First-principles data

the gas-phase reaction Co(hfac)2 + H2O → Co(OH)(hfac) + Hhfac, hfac: hexafluoroacetylacetonato | ωB97M(2)//PBE0-D3(BJ) (remark: not checked against measurements) | reaction enthalpy at 298 K: 139.4 kJ mol⁻¹
Al (Fm-3m), unsupported (111) film with a thickness of 0.92 nm, made, number of atomic layers: 4, T: 300 K, transport axis: [10-1] | PBEsol on rescaled r2SCAN geometries (remark: not checked against measurements) | ballistic-limit G/W: 16.2 G₀/nm | specific ballistic conductance Gb/A: 1.35 ×10¹⁵ S/m² | ballistic conductance per area normalized to the bulk value: 0.929 | ratio of electrical conductivity to that of the bulk for a common constant relaxation time: 0.758
the gas-phase dissociative electron attachment e⁻ + MnI(CO)3 → MnI(CO)2⁻ + CO | PBE0-D3(BJ)//ωB97X-D3(BJ) (remark: not checked against measurements; the double hybrid and the other functionals disagree; a ground state's spin is unsure) | thermochemical onset at 0 K: -1.15 eV
otherwise clean Si(001)-2×1, reaction H* + H* → H2(g) (recombinative desorption) at neighbouring atoms of two dimers in one row (Si-H and C-H), 2.36 nm² cell | RPBE//r2SCAN+rVV10 (remark: not checked against measurements; a state with two lone dangling bonds may have a lower, spin-polarized form) | ΔE_rxn (separated products): 1.53 eV | reaction energy ΔE before by-product desorption, products adsorbed: 1.53 eV | energy cost of desorbing the gaseous product from the surface: -0.01 eV
bulk MgF2 (P42/mnm), etch reaction MgF2(s) + TMEDA(g) → MgF2(TMEDA)(g) (TMEDA = tetramethylethylenediamine) | HSE06-D3(BJ)//r2SCAN+rVV10 (remark: only r2SCAN+rVV10 has a lab check's verdict) | total reaction energy per atom removed: 2.02 eV
hexagonal CdS, aluminum atom occupying a cadmium lattice site (AlCd), chemical potentials referenced to the elemental phases | rev-vdW-DF2 with HSE06 band edges (remark: not checked against measurements) | energy of defect formation with the Fermi level at the gap centre: -1.62 eV | favored charge state for the Fermi level at the gap center: 1 e
MgO (Fm-3m), (110)[1-10] shear loading, all other σij = 0 | r2SCAN | strain normal to the shear plane at 1.4% shear strain: 0.0 % | strain normal to the shear plane at 3.5% shear strain: 0.1 % | strain normal to the shear plane at 7% shear strain: 0.5 % | strain normal to the shear plane at 10.5% shear strain: 1.2 % | strain normal to the shear plane at 14% shear strain: 2.0 %
amorphous oxide with a metal composition of In:Ga:Zn = 3:1:1, O atom (bonded to 2 In and 1 Ga at 1.82 to 2.09 Å), defect-free quenched configuration #4 | HSE06 on r2SCAN geometries (remark: such values missed their lab check; a learned potential made the glass) | ¹⁷O quadrupole coupling constant (C_Q): 5.51 MHz
baddeleyite (ZrO2), pair made of an oxygen self-interstitial and an oxygen self-interstitial (O(i)–O(i)), charge +1, spin 1/2, about C1 symmetry, nucleus: Zr with 8 O at 2.10 to 2.28 Å, 2.22 Å from the atom with the most spin | DD-PBE0 on HSE06 geometries (remark: the sign means little, as η is near 1) | ⁹¹Zr quadrupole coupling constant CQ: -31.3 MHz
lone nickel atom on a free-standing one-layer 1T-HfS2 membrane with one missing S atom in the top face | rev-vdW-DF2 on r2SCAN+rVV10 geometries (remark: the same calculation in r2SCAN+rVV10 missed its lab check) | binding energy at the most stable site, relative to the free atom (positive = bound): 4.72 eV | relative energy of the permeation transition state (reference: isolated atom): -3.17 eV | energy change from an adatom on the pristine sheet to the most stable site: -0.28 eV | ETS for penetration vs. adatom on the pristine sheet: 1.27 eV
dissociation of adsorbed SiH2F into adsorbed SiH2 and F on Ir(211) | harmonic transition-state theory on r2SCAN+rVV10//rev-vdW-DF2 (remark: the same calculation in rev-vdW-DF2 missed its lab check on barriers) | log10 kb (s⁻¹ per site, unit coverages) at 300 °C: 6.9
cubic Dy2O3, antimony atom occupying a dysprosium lattice site (SbDy), at the 8a Wyckoff position with 6 O nearest neighbours, average distance 2.28 Å | r2SCAN with HSE06 band edges (remark: such peaks were too low in GaN) | emission maximum assuming radiative hole capture by a center of charge 0: 1.59 eV
the reaction 9 RhSi(s) + Si3H8(g) → 3 Rh3Si4(s) + 4 H2(g) | r2SCAN+rVV10//rev-vdW-DF2 (remark: not checked against measurements) | ΔE_elec of reaction: -0.96 eV | reaction free energy at 200 °C with each gas at 1 bar: -2.40 eV | reaction free energy at 300 °C with each gas at 1 bar: -2.66 eV | reaction free energy at 400 °C with each gas at 1 bar: -2.93 eV
amorphous HfO2 surface bearing 6.7 OH groups per nm², reaction HfCl4 → HfCl3* + Cl* at a full inhibitor layer of HCOOH (bound by HCOOH + OH* → CHO2* + H2O; 6.7 per nm²), less one molecule per cell,, 1.19 nm² of surface per supercell | optB88-vdW//r2SCAN+rVV10 (remark: not checked against measurements; from a constrained structure, not a true saddle; one patch of a glass that a learned potential made) | ΔETS (vs. separated reactants): -0.28 eV | activation barrier from the adsorbed state: 0.99 eV | change in transition-state energy due to the inhibitor (inhibited − uninhibited, most favorable site on each): 1.72 eV
2H-WS2 (P63/mmc) with V on 12.5% of the W sites (2.3×10²¹ cm⁻³), bulk layered crystal, periodic array of neutral dopants, at the undoped r2SCAN+rVV10 lattice, no spin-orbit coupling | TASK on r2SCAN+rVV10 geometries (remark: not checked against measurements) | mean energy of the second-lowest majority-spin V d level in the valence band (above the valence band edge): -0.630 eV | bottom of the second-lowest majority-spin V d level in the valence band (above the valence band edge): -0.800 eV | top of the second-lowest majority-spin V d level in the valence band (above the valence band edge): -0.050 eV | filling of the second-lowest majority-spin V d level in the valence band: 56 % | share on V of the second-lowest majority-spin V d level in the valence band: 32 %
tetragonal ZrO2:Si (P42/nmc, Si at 6.25% of cations), film constrained in plane to the (111) net of the polar phase, biaxially strained by +1%, own lowest-energy orientation, alloy modeled by one Zr30Si2O64 SQS | r2SCAN+rVV10 (remark: the tetragonal cell is distorted, and is tetragonal only on average) | ⟨Z*⟩ of Si: 3.80 e | ⟨Z*⟩ of Zr: 5.38 e | ⟨Z*⟩ of O: -2.64 e
amorphous oxide with a metal composition of In:Ga:Zn = 3:1:2, Zn atom (bonded to 4 O; 2.43 Å from the defect) at an O vacancy (charge 0; the missing O was bonded to 1 In, 1 Ga and 2 Zn; nearest metals Ga at 1.7 Å, In at 1.9 Å, Zn at 2.4 Å, Zn at 2.9 Å and Zn at 2.9 Å) | r2SCAN (remark: not checked against measurements; a learned potential made the glass; includes a lasting rearrangement of the glass; with the core hole its sign may differ) | initial-state Zn 1s core-level shift (CLS) from the mean Zn binding energy in the defect-free film: 0.41 eV | initial-state Zn 1s core-level binding energy shift relative to the same atom in the defect-free structure: 0.26 eV
P21/c-phase ZrO2 with 6.25% of cation sites La, 6.25% of cation sites Y and 3.12% of O sites vacant to compensate charge, zero pressure, one Zr28La2Y2O62 SQS | r2SCAN+rVV10 | ⟨Z*⟩ of La: 4.25 e | ⟨Z*⟩ of Zr: 5.23 e | ⟨Z*⟩ of Y: 4.02 e | ⟨Z*⟩ of O: -2.63 e
Y3Rh2Si3 (Cmcm), r2SCAN structure, axes a < b < c | PBEsol + Boltzmann transport with a constant mean free path (remark: the same calculation in r2SCAN missed its lab check; the mean Hall coefficient's sign depends on the scattering that is assumed) | normal Hall coefficient at 295 K (low field along a, negative for n-type conduction): -4.97 ×10⁻¹⁰ m³/C | ordinary low-field Hall coefficient RH for B ∥ b at 295 K (negative for electrons): -3.03 ×10⁻¹⁰ m³/C | ordinary Hall resistivity per unit field ρH/B at 295 K for weak B along c (negative for electron-like conduction): 2.23 ×10⁻¹⁰ m³/C | directionally averaged low-field Hall coefficient R0 at T = 295 K: -1.92 ×10⁻¹⁰ m³/C
amorphous oxide of In and Ga in the atomic ratio 3:1, O atom (neighbours Ga at 1.82 Å (which has 4 O), In at 2.08 Å (5 O), In at 2.13 Å (5 O)), quenched structure 3, no defects, broadening of 1 eV, energy axis shifted so the ZnO peak matches experiment | r2SCAN with half a core hole (remark: not checked against measurements; a learned potential made the glass) | O K-edge XANES peak height (absolute cross section, peak 1 of 3): 0.82 Mb | X-ray absorption cross-section σ at the 2nd of 3 O K-edge peaks: 1.03 Mb | maximum cross-section of the 3rd of 3 peaks in the O K-edge absorption spectrum: 0.93 Mb
polar Pca2₁ phase of ZrO2 with 3.12 cat.% Cd and compensating vacancies on 1.56% of O sites, fully relaxed, one Zr31CdO63 special quasirandom structure (SQS), single-domain, x_1 along the long axis and x_3 along P, with P referenced to fluorite | r2SCAN+rVV10 (remark: not checked against measurements) | elastic stiffness C44: 81 GPa | elastic stiffness C55: 82 GPa | elastic stiffness C66: 115 GPa
GaAs (P6_3mc), IDB*-type inversion domain boundary on the (10-10) plane | r2SCAN (remark: not checked against measurements) | fault energy per unit area: 212 mJ/m²
O-site F dopant in amorphous InGaZnO (In/Ga/Zn = 3/2/1), on a threefold O site with Ga (1.86, 1.95 Å) and In (2.15 Å) neighbors in the defect-free host, Fermi energy at the conduction band edge, with respect to ½F2 and ½O2 | HISS (remark: a learned potential made the glass; not checked against measurements; one site in one model; includes a lasting rearrangement of the glass) | E_form, charge state +1: -0.95 eV
Al2O3 on (0001)-oriented GaN, O vacancy (charge +2; 0.8 Å into the amorphous Al2O3 from the interface at the Ga face (0001) of GaN; nearest its centre are O at 1.5 Å, Al at 1.8 Å and O at 1.9 Å) in a stack | PBEsol on HSE06 geometries (remark: atoms' shifts narrowly missed their lab check; one small model of the interface; the glass has partly ordered; includes a wider rearrangement of the stack) | defect-induced initial-state ΔEB(O 1s) for one atom at a distance of 2.9 Å from the defect center: 0.40 eV | initial-state contribution to the defect-induced O 1s binding-energy shift ΔEB of an individual atom 3.0 Å from the defect center (algebraically lower of 2 distinct shifts at that distance): 0.75 eV | defect-induced ΔEB(O 1s) (initial state, one atom 3.0 Å from the defect center, higher of 2 distinct values there): 1.11 eV | defect-induced initial-state ΔEB(N 1s) for one atom at a distance of 3.0 Å from the defect center: 1.05 eV | defect-induced initial-state ΔEB(Ga 2p) for one atom at a distance of 3.1 Å from the defect center: 1.32 eV | defect-induced initial-state ΔEB(O 1s) for one atom at a distance of 3.2 Å from the defect center: 0.99 eV